DFT results

Q: What does DFT (r2SCAN) give for ZnCuZr (P63/mmc)?
A: The interband ε2 (3 eV) is 11 and the interband ε2 (5 eV) is 8.2.

Q: What does DFT (r2SCAN) give for Ga3RuDy (Pm-3m)?
A: The interband ε2 (0.5 eV) is 43, the interband ε2 (0.75 eV) is 24, the interband ε2 (1 eV) is 17, the interband ε2 (1.25 eV) is 18, the interband ε2 (1.5 eV) is 24 and the interband ε2 (2 eV) is 22.